Simulation summary

Task: estimate the r2SCAN result for a (1-10)-oriented surface of triclinic Mg15GaSi15BAs32 in P1.
Answer: surface energy per unit area 0.7 J/m2

Task: estimate the r2SCAN result for a (121)-oriented surface of tetragonal Sc5Ir4Ga in P4/m.
Answer: surface energy per unit area 1.9 J/m2

Task: estimate the r2SCAN+rVV10 result for a (131)-oriented surface of monoclinic NaNbS6 in Cc.
Answer: surface energy per unit area 0.3 J/m2

Task: estimate the r2SCAN+rVV10 result for a (001)-oriented surface of tetragonal Ta2Co2AlSb in I-42d (no spin) (remark: may be polar).
Answer: surface energy per unit area 2.9 J/m2